{"formula": "tetragonal PbTeO3", "case": "N_{O}, Wyckoff position 4a (0.06, 0.88, 0.95)", "xc": "r2SCAN with HSE06 band edges", "number of unpaired electrons per defect of charge +2": 1, "number of unpaired electrons per defect of charge +1": 0.00, "number of unpaired electrons per defect of charge -1": 0.00}
{"formula": "3R-WSe2", "case": "Se_{W}", "xc": "r2SCAN+rVV10 with HSE06 band edges", "number of unpaired electrons per defect of charge +1": 1, "number of unpaired electrons per defect of charge 0": 0.00, "number of unpaired electrons per defect of charge -1": 1, "number of unpaired electrons per defect of charge -2": 0.00}